Computed values

TaMo$_{2}$ (I4/mmm, No. 139) was studied in AM05, where its D(E) averaged from about 0.2 eV below to about 0.2 eV above E$_{F}$ equals 0.421 states/eV per atom.
Within PBE+D3(BJ), a sheet of W$_{2}$Mo$_{2}$STe$_{7}$ is found to have a D(E) averaged from about 0.2 eV below to about 0.2 eV above E$_{F}$ of 0.294 states/eV per atom.
WMoGeSi$_{3}$ (P4mm, No. 99) (-2% isotropic strain within the (001) plane) was studied in revTPSS, where its D(E) averaged from about 0.2 eV below to about 0.2 eV above E$_{F}$ equals 0.127 states/eV per atom.
PtSeTe (P3m1, No. 156) was studied in LDA, where its D(E) averaged from about 0.2 eV below to about 0.2 eV above E$_{F}$ equals 0.341 states/eV per atom.
Within vdW-DF-cx, TiNb2CN2 (P-3m1) is found to have a D(E) averaged from about 0.2 eV below to about 0.2 eV above E$_{F}$ of 0.416 states/eV per atom.
Within PBEsol, tetragonal Ca2RuSnO6 (#87) (on the lattice of Sr2RuSnO6) is found to have a D(E) averaged from about 0.2 eV below to about 0.2 eV above E$_{F}$ of 0.468 states/eV per atom, a DOS spin polarization near E$_{F}$ of -99.87 % and a maximum site-projected spin moment of 1.415 Bohr magnetons.
Within PBEsol, Bi$_{4}$N$_{3}$F$_{3}$ (C2/m, No. 12) (remark: doubtful) is found to have a D(E) averaged from about 0.2 eV below to about 0.2 eV above E$_{F}$ of 0.028 states/eV per atom.
InNbS$_{4}$ (R$\bar{3}$m, No. 166) (under 20 GPa) was studied in LDA (remark: doubtful), where its D(E) averaged from about 0.2 eV below to about 0.2 eV above E$_{F}$ equals 0.361 states/eV per atom.
BiFeO3 (P4mm) (on the lattice of BiRuO3) was studied in PW91, where its D(E) averaged from about 0.2 eV below to about 0.2 eV above E$_{F}$ equals 0.545 states/eV per atom, its DOS spin polarization near E$_{F}$ equals -53.48 % and its maximum site-projected spin moment equals 3.241 Bohr magnetons. When unstrained BiFeO3 (R3c) is measured, the ordered moment is 3.8 μB (for Fe, approximate).
Within PBEsol+U, SrCaAl$_{2}$O$_{6}$ (P4/mmm, No. 123) is found to have a D(E) averaged from about 0.2 eV below to about 0.2 eV above E$_{F}$ of 0.639 states/eV per atom.
Within r2SCAN, V$_{2}$NbN$_{3}$ (P$\bar{3}$m1, No. 164) (cell parameters taken from Ti$_{2}$NbN$_{3}$) is found to have a D(E) averaged from about 0.2 eV below to about 0.2 eV above E$_{F}$ of 0.773 states/eV per atom.
Within WC, HfSi (Cmmm, No. 65) (cell parameters taken from TiSi) is found to have a D(E) averaged from about 0.2 eV below to about 0.2 eV above E$_{F}$ of 0.324 states/eV per atom and an average band velocity magnitude at E$_{F}$ of 6.798 10⁵ m/s.
WPtS4 (P-6m2) was studied in PBE+D3(BJ), where its D(E) averaged from about 0.2 eV below to about 0.2 eV above E$_{F}$ equals 0.526 states/eV per atom.
Within PBE, TiTaCr2N4 (P2/m) (at 2.5 GPa) is found to have a D(E) averaged from about 0.2 eV below to about 0.2 eV above E$_{F}$ of 0.391 states/eV per atom, a DOS spin polarization near E$_{F}$ of -24.94 % and a maximum site-projected spin moment of 2.149 Bohr magnetons.
V2AlC MAX phase (P63/mmc) was studied in LDA, where its D(E) averaged from about 0.2 eV below to about 0.2 eV above E$_{F}$ equals 0.574 states/eV per atom.
Within PBEsol, SrCo2P2 (I4/mmm) (-0.8% uniaxial strain along [001]) is found to have a D(E) averaged from about 0.2 eV below to about 0.2 eV above E$_{F}$ of 0.733 states/eV per atom, a DOS spin polarization near E$_{F}$ of 28.72 %, a maximum site-projected spin moment of 0.332 Bohr magnetons and an E$_{strained}$ − E$_{unstrained}$ of 0.135 meV per atom.
Within LDA, Hg2BiBr (R3m) is found to have a D(E) averaged from about 0.2 eV below to about 0.2 eV above E$_{F}$ of 0.176 states/eV per atom and an average band velocity magnitude at E$_{F}$ of 4.084 10⁵ m/s.
CdSnN2 (R3m) (at 3 GPa) was studied in r2SCAN, where its D(E) averaged from about 0.2 eV below to about 0.2 eV above E$_{F}$ equals 0.123 states/eV per atom.
NaCrN$_{2}$ (I$\bar{4}$2d, No. 122) (+0.8% isotropic strain within the (001) plane) was studied in PBE, where its D(E) averaged from about 0.2 eV below to about 0.2 eV above E$_{F}$ equals 0.378 states/eV per atom, its DOS spin polarization near E$_{F}$ equals 56.04 %, its maximum site-projected spin moment equals 1.061 Bohr magnetons, its E$_{strained}$ − E$_{unstrained}$ equals 0.388 meV per atom and its direction-averaged in-plane stress σ$_{ip}$ (positive for tension) equals 0.706 GPa.
Within revTPSS, BaTi$_{2}$HfO$_{6}$ (P4/mmm, No. 123) (under 16 GPa) is found to have a D(E) averaged from about 0.2 eV below to about 0.2 eV above E$_{F}$ of 0.427 states/eV per atom.
RuFe$_{5}$Pt$_{2}$ (Cmmm, No. 65) (+2.25% shear deformation between [100] and [010]) was studied in PBE, where its D(E) averaged from about 0.2 eV below to about 0.2 eV above E$_{F}$ equals 1.358 states/eV per atom, its DOS spin polarization near E$_{F}$ equals -4.78 %, its maximum site-projected spin moment equals 2.709 Bohr magnetons, its E$_{strained}$ − E$_{unstrained}$ equals 2.324 meV per atom and its τ$_{shear}$ equals 2.491 GPa.
Within PBEsol, GaAlNSb (Pmm2, No. 25) is found to have a D(E) averaged from about 0.2 eV below to about 0.2 eV above E$_{F}$ of 0.307 states/eV per atom and an average band velocity magnitude at E$_{F}$ of 7.340 10⁵ m/s.
Within PBEsol, a sheet of NbMoS$_{2}$Se$_{2}$ is found to have a D(E) averaged from about 0.2 eV below to about 0.2 eV above E$_{F}$ of 0.547 states/eV per atom.
Within PBEsol, fcc Ru is found to have a D(E) averaged from about 0.2 eV below to about 0.2 eV above E$_{F}$ of 1.043 states/eV per atom, an average band velocity magnitude at E$_{F}$ of 6.964 10⁵ m/s, an arithmetic mean of the Voigt and Reuss shear moduli of 208.4 GPa, a Young's modulus E in the Hill approximation of 520.0 GPa, an elastic stiffness c11 of 526.0 GPa and an elastic stiffness c12 of 251.9 GPa. Experimentally, Ru (P63/mmc) has a shear modulus of 176 GPa and a Young's modulus of 414 GPa (annealed).
Within PBEsol, Fe$_{3}$CoPtNi (P4mm, No. 99) is found to have a D(E) averaged from about 0.2 eV below to about 0.2 eV above E$_{F}$ of 1.031 states/eV per atom, a DOS spin polarization near E$_{F}$ of -71.77 % and a maximum site-projected spin moment of 2.826 Bohr magnetons.
Within LDA, FePt2Ni5 (P4/mmm) (+1.5% biaxial strain in the (001) plane) is found to have a D(E) averaged from about 0.2 eV below to about 0.2 eV above E$_{F}$ of 1.323 states/eV per atom, a DOS spin polarization near E$_{F}$ of -55.71 % and a maximum site-projected spin moment of 2.889 Bohr magnetons.
IrNi (P4/mmm) (on the lattice of CoNi) was studied in PBEsol (remark: doubtful), where its D(E) averaged from about 0.2 eV below to about 0.2 eV above E$_{F}$ equals 1.003 states/eV per atom and its average band velocity magnitude at E$_{F}$ equals 4.376 10⁵ m/s.
Within GFN1-xTB (tight binding), Si$_{3}$CGe$_{2}$ (P3m1, No. 156) (-1.5% isotropic strain within the (10$\bar{1}$0) plane) is found to have a D(E) averaged from about 0.2 eV below to about 0.2 eV above E$_{F}$ of 0.070 states/eV per atom, an E$_{strained}$ − E$_{unstrained}$ of -12.03 meV per atom and a direction-averaged in-plane stress σ$_{ip}$ (positive for tension) of 0.213 GPa.
Within PBEsol, SrCaCu$_{2}$O$_{4}$ (P4/mmm, No. 123) (+1% isotropic strain within the (001) plane) is found to have a D(E) averaged from about 0.2 eV below to about 0.2 eV above E$_{F}$ of 0.184 states/eV per atom and an E$_{strained}$ − E$_{unstrained}$ of 2.761 meV per atom.
Within PBEsol, VTi$_{2}$C$_{2}$N (P$\bar{3}$m1, No. 164) is found to have a D(E) averaged from about 0.2 eV below to about 0.2 eV above E$_{F}$ of 0.302 states/eV per atom, a polarization-averaged intraband plasma energy of 4.260 eV, an unscreened plasma energy in the basal plane of 4.627 eV, an intraband plasma frequency ω$_{p}$ (E ∥ c) of 3.408 eV, a ⟨ρλ⟩ (orientational average) of 13.58 10⁻¹⁶ Ω m² and a basal-plane ρλ of 11.90 10⁻¹⁶ Ω m².
Within LDA, FePSe$_{3}$ (R$\bar{3}$, No. 148) is found to have a D(E) averaged from about 0.2 eV below to about 0.2 eV above E$_{F}$ of 0.532 states/eV per atom.
Within MS2, orthorhombic PtGe is found to have a D(E) averaged from about 0.2 eV below to about 0.2 eV above E$_{F}$ of 0.262 states/eV per atom.